Formula & Case & Theory & Remark & Result \\
\hline
an isolated pair of neutral Sc and Cs atoms & lowest electronic state found, spin-unrestricted & scalar-relativistic r²SCAN & - & ⟨S²⟩ at 0.6 Å 2.01; ⟨S²⟩ at 0.7 Å 2.01; ⟨S²⟩ at 0.8 Å 2.00; ⟨S²⟩ at 0.9 Å 2.00; ⟨S²⟩ at 1 Å 6.01; ⟨S²⟩ at 1.1 Å 6.02 \\
Pca2₁ Hf0.5Zr0.5O2 with 6.25% Ce on the cation sites & ε = -3% (biaxial), (111) film, Hf15Zr15Ce2O64 SQS supercell, uniform P reversal, spacer and polar layers trading places & DFT (r2SCAN) & not checked against measurements & barrier height for polarization switching 14.6 meV per formula unit; energy offset of the reversed-polarization state from the starting state, without dopant migration -1.6 meV per formula unit; spontaneous polarization P_s (half the switched charge along c) 52.5 μC/cm2 \\